Simulation summary

formula & system & method & remark & onset of the O K-edge absorption (where the cross-section reaches 0.25 Mb) [eV] & centroid of the O K-edge absorption (over 528 to 548 eV) [eV] & peak energy of the O K-edge absorption (1st of 5 peaks) [eV] & peak energy of the O K-edge absorption (2nd of 5 peaks) [eV] & peak energy of the O K-edge absorption (3rd of 5 peaks) [eV] & peak energy of the O K-edge absorption (4th of 5 peaks) [eV] \\
\hline
InGaZnO$_4$ (amorphous, quench rate = 270 K/ps) & O atom (neighbours Ga at 1.86 Å (which has 4 O), In at 2.15 Å (6 O), In at 2.35 Å (6 O), In at 2.45 Å (6 O)), defect-free, quenched sample 1, 1 eV broadening, energy scale calibrated to ZnO's measured peak & LAK with a full core hole on r2SCAN geometries & such values missed their lab check; a learned potential made the glass & 531.83 & 538.46 & 533.4 & 536.5 & 539.2 & 541.9 \\